We ran r2SCAN+rVV10 on MoSSe (Se-Mo-S upward) atop MoSSe (S-Mo-Se upward) in the stacking halfway from AbA BcB to AbA CaC (layers pressed together at 4 GPa, registry given from bottom to top, anions as capital letters) (remark: not checked against measurements) and found that its H − H(AbA BcB) is 35.11 meV per unit cell and its van der Waals gap (distance between facing atomic planes) is 3.040 angstrom.
When WSSe (S-W-Se upward) atop WSSe (Se-W-S upward) in the stacking halfway from AbA BcB to AbA CaC (layers pressed together at 1 GPa, registry given from bottom to top, anions as capital letters) is calculated with optB86b-vdW (remark: not checked against measurements; sensitive to the choice of valence shells), the H − H(AbA BcB) is 22.17 meV per unit cell and the van der Waals gap (distance between facing atomic planes) is 3.020 angstrom.